Calculations on the aqueous cleavage of the Si-O bond of Si(CH3)(OCH3)(CH2OC(O)(C(CH3)(=CH2)))-OCH3 by acid hydrolysis with H3O⁺ (3 further explicit waters, etchant at 1 mol/L, associative path) with r²SCAN-D4/SMD//B3LYP-D4 (remark: this method missed its lab check; the change with temperature is unreliable; probably too high, as the hydronium must stay beside the bond) yield a lg(k/s⁻¹) per bond from Eyring theory at 80 °C and c(etchant) = 1 mol/L of 1.8 and a lg(k/s⁻¹) per bond from Eyring theory at 160 °C and c(etchant) = 1 mol/L of 2.0. Calculations on C on Si's site at the Frank partial of interstitial type in Si (Fd-3m) (Burgers vector 1/3⟨111⟩, line along ⟨110⟩, fault plane (111), core structure: 5/7 ring, with every atom fourfold, one defect per 15.4 Å of line) with r2SCAN yield a shortest bond length of C at the dislocation core in the 0 charge state of 1.92 Å, a Löwdin charge on C at the dislocation core in charge state 0 of -0.84 e, a distance from the dislocation core center to the most stable site, q = 0 of 3.1 Å and an excess Voronoi volume, in the undecorated dislocation core, of the lowest-energy site for defect charge 0 of -11.9 %. Calculations on an In atom (bonded to 6 O at 2.09 to 2.41 Å) in amorphous In-Ga-Zn oxide (In:Ga:Zn = 3:1:1) (defect-free, quenched sample 2) with HSE06 on r²SCAN geometries (remark: such values missed their lab check, which had only other elements; a learned potential made the glass; the sign means little, as η is near 1) yield a nuclear quadrupole interaction constant C_Q(¹¹⁵In) of 191 MHz. With r²SCAN+rVV10, we obtain for perovskite SrTiO$_3$:Ca (4 Ca_Sr per 8 f.u.) (one quasi-random cell, (001) film at 0% biaxial strain, space group Pm, pseudocubic axes a ≤ b) (remark: not checked against measurements; the perovskite cell's tilts and polarity may come from its cation order; for one orientation of the dopants; the cell is polar, so this may be a frozen ferroelectric's response; omits the quantum motion that keeps real SrTiO3 non-polar; includes local shifts around the defects) a P$_{ion}$ (formal charges) of 23.6 μC/cm². With PBEsol, we obtain for wurtzite GaN alloyed with Y at 41.7% of the cation sites (stress-free, one quasi-random Ga28Y20N48 cell) (remark: not checked against measurements) an a-axis lattice constant of 3.457 Å and a c of 5.315 Å. Calculations on dissociative electron attachment to gas-phase MoCl(OH) producing MoCl⁻ and OH with r²SCAN-D4//ωB97X-D3(BJ) (remark: not checked against measurements; a ground state's spin is unsure) yield a reaction threshold energy from thermochemistry at 0 K of 2.83 eV. Calculations on RhCl(CO) on the (111) surface of rhodium with rev-vdW-DF2 yield a shortest Rh-Rh bond length at the adsorbate/surface interface of 2.50 Å, a nearest surface Rh distance from adsorbate C of 1.99 Å, a nearest surface Rh distance from adsorbate Cl of 2.42 Å, a length of the Rh–C bond in the adsorbed state of 1.98 Å, a length of the C–O bond in the adsorbed state of 1.18 Å and a length of the Rh–Cl bond in the adsorbed state of 2.34 Å. Calculations on ZrCo2Si2 (I4/mmm) with PBEsol (remark: not checked against measurements) yield an a-axis ρ₀λ figure of merit in the constant-mean-free-path approximation of 16.1 ×10⁻¹⁶ Ω m², a ρ₀λ product along c (constant mean free path approximation) of 8.20 ×10⁻¹⁶ Ω m² and a directionally averaged resistivity–mean free path product, constant-λ approximation of 12.2 ×10⁻¹⁶ Ω m². With r²SCAN ΔSCF on r²SCAN+rVV10 geometries, we obtain for an O atom (in Cl2HHfO2; bonded to O and Hf; accepting an H bond from O) of the adsorbed product of the step O-HfCl3* + H2O2 → O-HfCl2(OOH)* + HCl (earlier: HfCl4 binds at O-H and loses Cl as HCl) on α-cristobalite SiO$_2$(101) with 4.9 Q³ silanols/nm² (coverage 0.61 per nm²) (remark: its lab check passed, but had no case like this; the product may have lower forms; less sure, as electrons probably drifted into a level that the hole pulls down) an O 1s core-level binding energy (CLBE, from the surface's pre-adsorption vacuum level, aligned to one measured peak) of 539.16 eV, an O 1s chemical shift referenced to the substrate's own O 1s line of 1.19 eV and a core-hole screening contribution to the O 1s BE shift relative to the substrate signal of -0.34 eV. Calculations on CHC adsorbed on Ru/Si-terminated CsCl-type RuSi(110) with rev-vdW-DF2 (remark: this method missed its lab check) yield a formation energy ΔE$_f$ with respect to gaseous CH$_4$ and H$_2$ of 3.24 eV. With ωB97X-D3(BJ), we obtain for the entrance-channel complex of the gas-phase Al(CH$_3$)$_3$ + SiH(OSiH$_3$)$_3$ → AlH(CH$_3$)$_2$ + Si(CH$_3$)(OSiH$_3$)$_3$ reaction (singlet; second reactant: a molecular model of a hydride; surface modeled: silica) a S − S(separated reactants) at 298 K and 1 bar of -187.9 J/(mol K), an Al–O bond length (additional bond between the reactants) of 2.03 Å, an Al-O MBO (additional reactant–reactant bond) of 0.36 and a Hirshfeld fragment charge (first reactant) of -0.22 e. With LAK on r²SCAN geometries, we obtain for a Ga atom (bonded to 4 O and 1 H; to 4 O without the defect; 1.88 Å from the defect) at interstitial H (charge -1; as H on metal; nearest metals In at 1.7 Å, Ga at 1.9 Å, Ga at 2.9 Å, In at 3.4 Å and In at 3.5 Å) in amorphous InGaZnO$_4$ (a-InGaZnO$_4$) (remark: such values missed their lab check; a learned potential made the glass; usually not the lowest form at this charge) a ⁷¹Ga quadrupolar coupling constant C_Q of 20.5 MHz.